Simulation summary

La3B2C2N2 (C2/m), -0.5% biaxial strain in the (100) plane by DFT (r2SCAN) => lattice parameter a 13.03 Å, unit-cell parameter b 3.787 Å, unit cell dimension c 6.646 Å, D_calc 5.734 g cm⁻³, average nearest-neighbor distance ⟨d_NN⟩ 1.803 Å, shortest La–neighbor distance in the first coordination shell 2.579 Å
Bi₃O₄I (P4/mmm) by AM05 => E_f -1.15 eV/atom